Calculated properties

Q: What does HISS give for NbWTe4 (space group P-3m1) (remark: doubtful: a reported test of magnetic order or of stability may not show what is said of it)?
A: The density of states N(E) averaged over approximately E_F ± 0.4 eV is 0.354 states/eV per atom.

Q: What does DFT-r2SCAN give for Ti3Ge (space group Cmcm)?
A: The calculated band gap is 0.00 eV.

Task: estimate the DFT-HSE06 result for InNiO3 (11-20) (space group R3c) (5.2 Å thick layer).
Answer: E_vac − E_CBM 5.76 eV

Task: estimate the DFT-PBEsol result for a phosphorus dopant on an oxygen site (site 1 of 2) in Rh2O3(II)-type Fe2O3 (space group Pbcn) (substituted fraction x = 1/24).
Answer: density of states N(E) averaged over approximately E_F ± 0.4 eV 0.808 states/eV per atom, spin polarization P close to the Fermi level -75.57 %, total spin magnetic moment of the cell 16.98 Bohr magnetons and maximum local spin moment 1.160 Bohr magnetons

Task: estimate the BEEF-vdW result for a rhenium dopant on a zirconium site in c-Zr3N4 (space group I-43d) (substituted fraction x = 1/12).
Answer: total spin magnetic moment of the cell 0.925 Bohr magnetons and maximum local spin moment 0.500 Bohr magnetons

Q: What does rev-vdW-DF2 give for Bi2SSeTe (space group Pm)?
A: The formation enthalpy is -0.37 eV/atom.

Task: estimate the DFT-r2SCAN result for Bi substituting for Pb (next to 6 S) in MgPb3S2Se2 (space group R3m) (1 in 12).
Answer: lattice constant a 4.136 Å, lattice constant c 41.76 Å, avg. dopant–NN distance (6 neighbors) 2.894 Å and ΔV/V (per-atom volumes) 0.037 %

Q: What does DFT-PBEsol give for Fe7Si (space group I4/mmm)?
A: The volume per atom is 10.7 Å^3/atom.

Task: estimate the TM result for Si substituting for C in Ti3PtC2 (space group P63/mmc) (1 in 16).
Answer: density of states N(E) averaged over approximately E_F ± 0.4 eV 0.552 states/eV per atom

Task: estimate the DFT-r2SCAN result for Mo3GeSi5 (010) (space group Imm2) (19.3 Å thick layer).
Answer: specific surface energy 2.89 J/m^2

Q: What does DFT-HSE06 give for Ta3NbTi2C6 (space group P3m1)?
A: The density of states N(E) averaged over approximately E_F ± 0.4 eV is 0.270 states/eV per atom.

Q: What does DFT-r2SCAN give for a lead dopant on a rhodium site in B2 RhAl (space group Pm-3m) (substituted fraction x = 1/16)?
A: The substitutional energy is 6.08 eV.

Q: What does DFT-HSE06 give for a slab model of the (001) surface of Sr2Sn (thickness ≈ 10 Å, Eu substituted for the outermost Sr)?
A: The E_vac − E_CBM is 2.25 eV.

Task: estimate the r²SCAN+rVV10 result for Au2Cu (space group I4/mmm) (remark: doubtful: it includes the strain energy of another functional's geometry).
Answer: formation enthalpy -0.05 eV/atom

Q: What does DFT-PBEsol give for RuRhPtAl3 (010) (space group Amm2) (4.2 Å thick layer)?
A: The specific surface energy is 2.29 J/m^2.

Q: What does DFT-HSE06 give for Rb2SbSnH (space group P2_1/m)?
A: The average nearest-neighbor distance around Sb (CN = 2) is 2.904 Å.